Computed values

formula; system; theory; remark; result
low-cristobalite SiO2(101) (single-silanol coverage: 4.9 nm⁻²); "band of the Si-O stretch of OH bonded to Si (mixed with the bend of OH bonded to Si; motion of the slab's own bonds; 10 modes per cell) at the reacting site before the step O-H* + MoOCl4 → O-MoOCl3* + HCl, A_cell = 1.6 nm²"; r2SCAN+rVV10; -; "d_avg of the bonds involved in the stretching mode 1.630 Å; Cartesian interatomic force constant along the bond 26.3 eV/Å²; band composition (share of the assigned motion) 56 %"
Ir(111), with a quarter layer of O in fcc hollows (2×2); band of the C-C stretch of CH2 bonded to C and Ir (one mode per cell) at the reacting site after the step Ru(EtCp)2 → C14H17Ru* + H* (Ru(EtCp)2 dissociates at a C-H bond of an ethyl's CH3), 1.0 nm² cell; r2SCAN+rVV10; the product may have lower forms; "d_avg of the bonds involved in the stretching mode 1.525 Å; Cartesian interatomic force constant along the bond 16.6 eV/Å²; band composition (share of the assigned motion) 76 %"
(0001)-oriented β-Si3N4 with 6.0 NH2 and 6.0 NH surface species per nm²; "band of the Si-N stretch of NH2 bonded to Si (mixed with the motion of the slab's own bonds; 6 modes per cell) at the reacting site after the step N-H* + MoF6 → N-MoF5* + HF, A_cell = 1.5 nm²"; rev-vdW-DF2; "other bonds also changed, which the equation doesn't show; the product may have lower forms"; d_avg of the bonds involved in the stretching mode 1.726 Å
Si0.5Ge0.5(100) with every dimer's Si capped by OH and its Ge by H, the OH groups on alternate sides of the row; band of the Ge-H stretch of GeH bonded to three Si (one mode per cell) at the reacting site before the step O-H* + SiMe3(NMe2) → O-SiMe3* + HNMe2, A_cell = 1.2 nm²; r2SCAN+rVV10; one random arrangement of the alloy; "d_avg of the bonds involved in the stretching mode 1.544 Å; Cartesian interatomic force constant along the bond 14.6 eV/Å²"
bare Cu(111); band of the C-H stretch of CH bonded to two C and Ru (5 modes per cell) at the reacting site after the step RuCp2 → Ru(C5H5)* + C5H5*, 0.9 nm² cell; GGA-PBEsol; the product may have lower forms; d_avg of the bonds involved in the stretching mode 1.091 Å
Si(100)-(2×1), with one H on each dimer atom; band of the Si-H stretch of SiH bonded to three Si (one mode per cell) at the reacting site before the step Si-H* + SiPh(OMe)3 → Si-SiPh(OMe)2* + MeOH, 1.2 nm² cell; r2SCAN+rVV10; -; "d_avg of the bonds involved in the stretching mode 1.493 Å; Cartesian interatomic force constant along the bond 16.1 eV/Å²"
Ru(0001) with hcp-site O at one-quarter-monolayer coverage in a (2×2) arrangement; band of the antisymmetric C-H stretch of CH3 bonded to Al and Ru (one mode per cell) at the reacting site after the step AlMe3 → AlMe2* + Me*, A_cell = 1.0 nm²; r2SCAN+rVV10; the product may have lower forms; "d_avg of the bonds involved in the stretching mode 1.098 Å; Cartesian interatomic force constant along the bond 29.4 eV/Å²"
amorphous InGaZnO4 slab bearing 6.9 OH per square nanometer of surface; band of the O-H stretch of hydrogen-bonded OH bonded to two Zn (one mode per cell) at the reacting site before the step O-H* + O-WF5* → (O)2WF4* + HF (earlier: WF6 binds at O-H and loses F as HF), A_cell = 1.2 nm²; GGA-PBEsol; one small patch, and a learned potential made the glass; d_avg of the bonds involved in the stretching mode 0.982 Å
hydroxylated m-HfO2(-111) surface (OH coverage: 2.3 nm⁻² terminal, 2.3 nm⁻² bridging); "band of the C-C stretch of CH3 bonded to C (mixed with the C-C stretch of CH2 bonded to C and Si; one mode per cell) at the reacting site after the step O-H* + Si(nPr)Cl3 → O-Si(nPr)Cl2* + HCl, A_cell = 1.3 nm²"; r2SCAN+rVV10; the product may have lower forms; "d_avg of the bonds involved in the stretching mode 1.526 Å; Cartesian interatomic force constant along the bond 18.1 eV/Å²; band composition (share of the assigned motion) 63 %"
uncovered (111) face of rhodium; "band of the symmetric Rh-Al stretch of Al bonded to two C and three Rh (mixed with the motion of the slab's own bonds; one mode per cell) at the reacting site after the step AlMe3 → AlMe2* + Me*, A_cell = 1.0 nm²"; r2SCAN+rVV10; the product may have lower forms; "d_avg of the bonds involved in the stretching mode 2.435 Å; Cartesian interatomic force constant along the bond 5.3 eV/Å²; band composition (share of the assigned motion) 53 %"
bare β-Ga2O3(010); "band of the symmetric Mo-O stretch of O bonded to Ga and Mo (mixed with the Ga-O stretch of O bonded to Ga and Mo; one mode per cell) at the reacting site after the step MoO2Cl2 → MoO2Cl* + Cl*, 1.4 nm² cell"; GGA-PBEsol; "other bonds also changed, which the equation doesn't show; the product may have lower forms"; d_avg of the bonds involved in the stretching mode 1.802 Å
bare Mo(110); "band of the C-C stretch of CH3 bonded to C (mixed with the rock of CH3 bonded to C; the 2nd highest in wavenumber of 3 such; one mode per cell) at the reacting site after the step SiH3(NiPr2) → SiH3* + NiPr2*, 1.1 nm² cell"; r2SCAN+rVV10; the product may have lower forms; "d_avg of the bonds involved in the stretching mode 1.527 Å; Cartesian interatomic force constant along the bond 16.7 eV/Å²; band composition (share of the assigned motion) 53 %"
InP(110), clean surface; band of the P-Si stretch of Si bonded to three C and P (one mode per cell) at the reacting site after the step SiMe3(NMe2) → SiMe3* + NMe2*, A_cell = 1.5 nm²; rev-vdW-DF2; the product may have lower forms; d_avg of the bonds involved in the stretching mode 2.287 Å
bare Al(111); "band of the symmetric Al-Mo stretch of Mo bonded to four Al, two Cl and O (mixed with the motion of the slab's own bonds; Mo-Cl stretch of Cl bonded to Mo; one mode per cell) at the reacting site after the step MoO2Cl2 → MoOCl2* + O*, 1.1 nm² cell"; GGA-PBEsol; the product may have lower forms; d_avg of the bonds involved in the stretching mode 2.576 Å
H2S/zb-ZnS(110) (one molecule per top-layer Zn, 1/3 dissociated into SH and H); "band of the less bonded S-H stretch of hydrogen-bonded SH2 bonded to Zn (the lower in wavenumber of 2 such; one mode per cell) at the reacting site after the step S-H* + SiMe3(NMe2) → S-SiMe3* + HNMe2, A_cell = 1.2 nm²"; rev-vdW-DF2; the product may have lower forms; d_avg of the bonds involved in the stretching mode 1.382 Å
TiN(111), with a full layer of O in the places of the next N, and H on one O in three; "band of the O-H stretch of hydrogen-bonded OH bonded to three Ti (the higher in wavenumber of 2 such; one mode per cell) at the reacting site after the step O-H* + MoO2Cl2 → O-MoO2Cl* + HCl, 0.9 nm² cell"; rev-vdW-DF2; "an idealized termination; the product may have lower forms"; d_avg of the bonds involved in the stretching mode 0.989 Å
hydroxylated α-Al2O3(0001), with 15.3 bridging OH per nm²; "band of the antisymmetric Ru-C stretch of C bonded to O and Ru (mixed with the skeletal bend at C bonded to three C and Ru; the higher in wavenumber of 2 such; one mode per cell) at the reacting site after the step Ru(dmbd)(CO)3 → Ru(dmbd)(CO)2* + CO (dmbd = 2,3-dimethylbutadiene), 1.4 nm² cell"; rev-vdW-DF2; the product may have lower forms; d_avg of the bonds involved in the stretching mode 1.884 Å
uncovered (110) face of tungsten; "band of the Mo-F stretch of F bonded to Mo and W (mixed with the W-F stretch of F bonded to Mo and W; 2 modes per cell) at the reacting site after the step MoF6 → MoF5* + F*, A_cell = 1.1 nm²"; GGA-PBEsol; the product may have lower forms; d_avg of the bonds involved in the stretching mode 2.024 Å
GaN(10-10), clean surface; band of the Mo-O stretch of O bonded to Ga and Mo (one mode per cell) at the reacting site after the step MoO2Cl2 → MoO2Cl* + Cl*, A_cell = 1.0 nm²; GGA-PBEsol; the product may have lower forms; d_avg of the bonds involved in the stretching mode 1.783 Å